Calculations on the reaction CH3CH2CH2CH2* → CH3CH2CH2CH* + H* on Mo(110) with harmonic transition-state theory on optB88-vdW//rev-vdW-DF2 (remark: the same calculation in rev-vdW-DF2 missed its lab check on barriers) yield a log10 of the forward rate constant in s⁻¹ (200 °C) of 7.9, a log10 of the forward rate constant in s⁻¹ (300 °C) of 8.8, a log10 of the forward rate constant in s⁻¹ (400 °C) of 9.5 and a log10 of the backward rate constant in s⁻¹ (300 °C, per site at unit coverages) of 4.6.

With harmonic transition-state theory on rev-vdW-DF2, we obtain for the reaction Ru(EtCp)2* → Ru(EtCp)* + (EtCp)* on Ru(0001) precovered with 5.0 H per nm² (1.59 nm² cell) (remark: this method missed its lab check on clean surfaces' barriers; the search may have missed a lower arrangement of the layer; a lower path, on which other bonds change too, may exist; the path may rise further; only an estimate, as no saddle converged; may be too fast, as any rise to the separated fragments isn't counted) a log10 of the forward rate constant in s⁻¹ (200 °C) of -4.5, a log10 of the forward rate constant in s⁻¹ (300 °C) of -1.4, a log10 of the forward rate constant in s⁻¹ (400 °C) of 0.9 and a log10 of the reaction probability per collision from the gas (300 °C, if the layer doesn't block it) of -6.5.

With harmonic transition-state theory on optB88-vdW//rev-vdW-DF2, we obtain for the dissociation of adsorbed C2H6 into 2 adsorbed CH3 on Si-terminated TiSi(210) (b < c < a setting) (remark: the same calculation in rev-vdW-DF2 missed its lab check on barriers) a log10 of the forward rate constant in s⁻¹ (200 °C) of -13.5, a log10 of the forward rate constant in s⁻¹ (300 °C) of -9.1, a log10 of the forward rate constant in s⁻¹ (400 °C) of -6.0, a log10 of the backward rate constant in s⁻¹ (300 °C, per site at unit coverages) of -3.6 and a log10 of the reaction probability per collision from the gas (300 °C) of -20.8.

With harmonic transition-state theory on optB88-vdW//rev-vdW-DF2, we obtain for the reaction CpH* → (Cp)* + H* on Ni/Si-terminated NiSi(010) (axes b < a < c) (remark: the same calculation in rev-vdW-DF2 missed its lab check on barriers) a log10 of the forward rate constant in s⁻¹ (200 °C) of 4.9, a log10 of the forward rate constant in s⁻¹ (300 °C) of 6.4, a log10 of the forward rate constant in s⁻¹ (400 °C) of 7.5, a log10 of the backward rate constant in s⁻¹ (300 °C, per site at unit coverages) of 6.0 and a log10 of the reaction probability per collision from the gas (300 °C) of 0.0.

Calculations on the reaction CHCHCHCHC* → CCHCHCHC* + H* on Al-terminated γ-TiAl(110) with harmonic transition-state theory on optB88-vdW//rev-vdW-DF2 (remark: the same calculation in rev-vdW-DF2 missed its lab check on barriers) yield a log10 of the forward rate constant in s⁻¹ (200 °C) of 10.3, a log10 of the forward rate constant in s⁻¹ (300 °C) of 10.8, a log10 of the forward rate constant in s⁻¹ (400 °C) of 11.1 and a log10 of the backward rate constant in s⁻¹ (300 °C, per site at unit coverages) of 5.2.

With harmonic transition-state theory on optB88-vdW//rev-vdW-DF2, we obtain for CH2C(O)CHC(CH)O* → CH2C(O)CHCO* + CH* on Rh(111) (remark: the same calculation in rev-vdW-DF2 missed its lab check on barriers) a log10 of the forward rate constant in s⁻¹ (200 °C) of 7.0, a log10 of the forward rate constant in s⁻¹ (300 °C) of 8.1, a log10 of the forward rate constant in s⁻¹ (400 °C) of 8.8 and a log10 of the backward rate constant in s⁻¹ (300 °C, per site at unit coverages) of 2.9.

With harmonic transition-state theory on rev-vdW-DF2, we obtain for SiH4* + F* → SiH3* + HF* on Si-terminated tetragonal MoSi2(112) (remark: this method missed its lab check on barriers) a log10 of the forward rate constant in s⁻¹ (200 °C, per site at unit coverages) of -8.2, a log10 of the forward rate constant in s⁻¹ (300 °C, per site at unit coverages) of -4.8, a log10 of the forward rate constant in s⁻¹ (400 °C, per site at unit coverages) of -2.4 and a log10 of the backward rate constant in s⁻¹ (300 °C, per site at unit coverages) of 3.2.

With harmonic transition-state theory on RPBE//rev-vdW-DF2, we obtain for *AlH(CH3)2 + *RhCl(PF3)2 → *AlH(CH3)2Cl + *Rh(PF3)2 on the mixed Al/Rh-terminated RhAl(110) surface (remark: a bond is so stretched that an adsorbate may be little more than its pieces; the barrier may be far too high, as the path may not begin at the reactant's lowest pose; only an estimate, as no saddle converged) a log10 of the forward rate constant in s⁻¹ (200 °C, per site at unit coverages) of -6.2, a log10 of the forward rate constant in s⁻¹ (300 °C, per site at unit coverages) of -3.1, a log10 of the forward rate constant in s⁻¹ (400 °C, per site at unit coverages) of -1.0 and a log10 of the backward rate constant in s⁻¹ (300 °C, per site at unit coverages) of -9.1.

Calculations on *SiH4 → *SiH3 + *H on NbSi2(10-12) (Si-terminated) with harmonic transition-state theory on RPBE//rev-vdW-DF2 yield a log10 of the forward rate constant in s⁻¹ (200 °C) of 13.0, a log10 of the forward rate constant in s⁻¹ (300 °C) of 13.1, a log10 of the forward rate constant in s⁻¹ (400 °C) of 13.1, a log10 of the backward rate constant in s⁻¹ (300 °C, per site at unit coverages) of 8.6 and a log10 of the reaction probability per collision from the gas (300 °C) of -1.4.

With harmonic transition-state theory on rev-vdW-DF2, we obtain for the reaction of adsorbed Ta(C2H5)F4 with adsorbed H to form adsorbed TaF4 and adsorbed C2H6 on the Al-terminated (110) facet of Al3Ta (remark: this method missed its lab check on barriers; a lower minimum lies just before the saddle) a log10 of the forward rate constant in s⁻¹ (200 °C, per site at unit coverages) of 8.5, a log10 of the forward rate constant in s⁻¹ (300 °C, per site at unit coverages) of 9.3 and a log10 of the forward rate constant in s⁻¹ (400 °C, per site at unit coverages) of 9.9.

With harmonic transition-state theory on rev-vdW-DF2, we obtain for the reaction Ir(C2H4)(acac)* → Ir(acac)* + C2H4* on Ir(211) (acac: acetylacetonate) (remark: this method missed its lab check on barriers; DFT didn't follow the whole path) a log10 of the forward rate constant in s⁻¹ (200 °C) of 9.9, a log10 of the forward rate constant in s⁻¹ (300 °C) of 10.4, a log10 of the forward rate constant in s⁻¹ (400 °C) of 10.7 and a log10 of the backward rate constant in s⁻¹ (300 °C, per site at unit coverages) of 7.5.

With harmonic transition-state theory on rev-vdW-DF2, we obtain for Ti(CH3)2* → Ti(CH2)(CH3)* + H* on N/Ti-terminated TiN(100) (remark: this method missed its lab check on barriers; the barrier may be too low, as DFT didn't follow the whole path) a log10 of the forward rate constant in s⁻¹ (200 °C) of 3.4, a log10 of the forward rate constant in s⁻¹ (300 °C) of 5.1 and a log10 of the forward rate constant in s⁻¹ (400 °C) of 6.4.